| Formula | Space group | Method | AgInSe₂–AgInS₂ mixing energy (I4̄2d endmembers as reference) [meV atom⁻¹] |
|---|---|---|---|
| Ag2In2Se3S | C2 | DFT-HSE06 | 2.263 |